Calculated properties

1. orthorhombic O5 Sn1 Te1 (Amm2): r2SCAN meta-GGA (remark: doubtful: it includes the strain energy of another functional's geometry) energy of formation -1.10 eV per atom
2. trigonal Li1 Se6 Ti3 (P$\bar{3}$m1): DFT-LDA (remark: doubtful: it includes the strain energy of another functional's geometry) energy of formation -1.26 eV per atom